When Pb3 Se2 Te1(11-20) (P-3m1) (t_film = 8.8 Å) is calculated with r²SCAN, the ionization energy is 4.91 eV. When Li3 Nb1 O4(1 0 0) (I4/mmm) (t_film = 4.1 Å) is calculated with HSE06, the ionization energy is 6.93 eV. When In1 Sc1 Se2(11-20) (R-3m) (t_film = 7.7 Å) is calculated with r²SCAN, the ionization energy is 4.69 eV. We ran SCAN+rVV10 on Pb3 Se1 Te2(1 0 0) (P4/nmm) (t_film = 11.3 Å) and found that its ionization energy is 4.86 eV.